DFT results

| Crystal | Functional | Remark | Valence band offset E_v(bottom layer) − E_v(top layer) [eV] |
|---|---|---|---|
| bilayer with PtSSe on top of PbFI | r2SCAN+rVV10 with HSE06 band edges | this method failed a lab check: barrier for holes | -0.976 |